PBE+D3 run on CdZn2S3 (I-4m2, No. 119), Au_Cd, 1 in every 5 substituted finished: energy of substitution = 2.40 eV
DFT-r2SCAN run on ordered TiMo0.5W0.5CN (Pm, No. 6) finished: DOS within ~0.4 eV of EF = 0.174 states/eV per atom, spin polarisation in the vicinity of the Fermi level = -2.47 %, largest on-site spin moment = 0.751 μ_B